ThTl$_{3}$F$_{7}$ in Cmcm
functional: DFT-r2SCAN
ion-clamped dielectric constant: 3.42
ε$_{ionic}$: 20.2
RI: 1.85
n$_{max}$ − n$_{min}$: 0.050
sub-gap reflectivity R: 0.089
electronic polarizability α$_{e}$: 20.9 Å³ per formula unit

GaBiTe in Cm
functional: DFT-HSE06
ion-clamped dielectric constant: 9.52
RI: 3.09
n$_{max}$ − n$_{min}$: 0.475
sub-gap reflectivity R: 0.261
electronic polarizability α$_{e}$: 18.5 Å³ per formula unit

Sr$_{2}$PO$_{3}$N in Pnma
functional: DFT-r2SCAN
remark: has imaginary modes
ion-clamped dielectric constant: 3.34
RI: 1.83
n$_{max}$ − n$_{min}$: 0.032
sub-gap reflectivity R: 0.086
electronic polarizability α$_{e}$: 10.2 Å³ per formula unit
ω$_{LO}$,max: 1141 cm⁻¹

Bi$_{2}$AgS$_{3}$Cl in P2$_{1}$/m
functional: DFT-r2SCAN
ion-clamped dielectric constant: 10.4
RI: 3.22
n$_{max}$ − n$_{min}$: 0.553
sub-gap reflectivity R: 0.277
electronic polarizability α$_{e}$: 30.0 Å³ per formula unit
ω$_{LO}$,max: 307 cm⁻¹

Sc$_{2}$Gd$_{2}$BaO$_{7}$ in P4$_{2}$/mnm
functional: DFT-HSE06
ion-clamped dielectric constant: 4.08
RI: 2.02
n$_{max}$ − n$_{min}$: 0.004
sub-gap reflectivity R: 0.114
electronic polarizability α$_{e}$: 20.1 Å³ per formula unit

In$_{2}$Mg$_{2}$S$_{5}$ in P$\bar{3}$m1
functional: DFT-HSE06
ion-clamped dielectric constant: 5.12
RI: 2.26
n$_{max}$ − n$_{min}$: 0.024
sub-gap reflectivity R: 0.150
electronic polarizability α$_{e}$: 27.7 Å³ per formula unit

Sr2NF in R-3m
functional: DFT-r2SCAN
ion-clamped dielectric constant: 4.26
ε$_{ionic}$: 16.2
RI: 2.07
n$_{max}$ − n$_{min}$: 0.178
sub-gap reflectivity R: 0.121
electronic polarizability α$_{e}$: 9.37 Å³ per formula unit

ScCuCaSe$_{3}$ in P2$_{1}$/m
functional: DFT-r2SCAN
ion-clamped dielectric constant: 7.73
ε$_{ionic}$: 9.71
RI: 2.78
n$_{max}$ − n$_{min}$: 0.327
sub-gap reflectivity R: 0.222
electronic polarizability α$_{e}$: 21.9 Å³ per formula unit

SnAgSbS$_{4}$ in Imma
functional: DFT-HSE06
ion-clamped dielectric constant: 8.52
RI: 2.92
n$_{max}$ − n$_{min}$: 0.160
sub-gap reflectivity R: 0.240
electronic polarizability α$_{e}$: 28.6 Å³ per formula unit

InNaBr$_{4}$ in P2$_{1}$2$_{1}$2$_{1}$
functional: r2SCAN and r2SCAN+rVV10
ion-clamped dielectric constant: 3.24
ε$_{ionic}$: 3.74
RI: 1.80
n$_{max}$ − n$_{min}$: 0.024
sub-gap reflectivity R: 0.082
electronic polarizability α$_{e}$: 19.2 Å³ per formula unit

Co(BF4)F in C2/c
functional: r2SCAN+U and HSE06
ion-clamped dielectric constant: 1.91
ε$_{ionic}$: 2.02
RI: 1.38
n$_{max}$ − n$_{min}$: 0.042
sub-gap reflectivity R: 0.026
electronic polarizability α$_{e}$: 4.96 Å³ per formula unit

Mo$_{2}$Sb$_{2}$O$_{11}$ in R$\bar{3}$m
functional: r2SCAN and r2SCAN+rVV10
remark: has imaginary modes
ion-clamped dielectric constant: 3.59
RI: 1.90
n$_{max}$ − n$_{min}$: 0.100
sub-gap reflectivity R: 0.096
electronic polarizability α$_{e}$: 24.9 Å³ per formula unit
ω$_{LO}$,max: 1031 cm⁻¹